beta′-AgZn, -1% isotropic strain within the (001) plane by r2SCAN → density 9.342 g/cm3, mean nearest-neighbor separation 2.715 Å, minimum first-shell coordination distance d_min of Zn 2.715 Å, distance from Zn to its farthest first-shell neighbor 2.715 Å, out-of-plane strain ε⊥ for the (001) orientation 1.270 %
Ti2VCN2 in C2, C2 order by PBEsol → density 5.616 g/cm3, mean nearest-neighbor separation 2.046 Å, cell parameter a 5.145 Å, b 8.877 Å, cell parameter along the c axis 5.129 Å, β angle of the conventional unit cell 109.5 deg
orthorhombic Zr2NTe in Pmm2, orthorhombic by PBE → density 7.332 g/cm3, mean nearest-neighbor separation 2.527 Å, cell parameter a 3.276 Å, b 3.426 Å, cell parameter along the c axis 6.539 Å, d_avg (Zr site to first-shell neighbours) 2.440 Å
AlB2-type NbB2 in P6/mmm, hexagonal by r2SCAN → density 6.871 g/cm3, mean nearest-neighbor separation 2.008 Å, cell parameter a 3.103 Å, cell parameter along the c axis 3.320 Å, average distance from the Nb site to its 12 nearest neighbors 2.442 Å [observed: density 6.8 g/cm³ (hexagonal, 298 K), a = 3.089, c = 3.303 Å (ε, hexagonal)]